Computed values

formula & symmetry & case & measured & theory & calculated band gap [eV] \\
\hline
CaAuAl intermetallic & P4/nmm & - & - & HSE06 hybrid DFT & 0.00 \\
Al₃As₆GaIn₆P₄ & Pm & - & - & MGGAC & 1.69 \\
V5Al & Cmmm & (100) surface, 4.3 Å film & - & BEEF-vdW & 0.00 \\
barium scandium oxide (Ba₂ScO₄) & I4/mmm & (100) surface plane, 10.3 Å thin film & - & HSE03 & 0.00 \\
vanadium nitride (V₄N₃) & I4/mmm & (100) surface plane, 8.1 Å thin film & - & HISS & 0.00 \\
AlBaBiO₆Pb & F-43m & - & - & HSE06 hybrid DFT & 1.59 \\
Cd₃S₄Se₂Zn₃ & C2 & - & - & HSE12 & 2.60 \\
nickel tantalum selenide (NiTa₂Se₆) & C2/m & - & - & HSE06+D3(BJ) & 0.00 \\
Bi₂GeO₅ & Cmc2₁ & - & Bi2GeO5 (orthorhombic, Cmc21): optical gap = 3.35 eV (powder, nanostructure, from absorption edge near 370 nm, nanosheet microflowers, UV-vis diffuse reflectance) & WC & 2.38 \\
W7Cr6 & R-3m & (10-11) surface, 8.2 Å film & - & r2SCAN meta-GGA & 0.00 \\
ScNbSi & I4/mmm & - & - & HSE06 hybrid DFT & 0.00 \\
Co₂Pt₂Ni₃ intermetallic & I4/mmm & (001) surface plane, 12.2 Å thin film & - & DFT (PBEsol) & 0.00 \\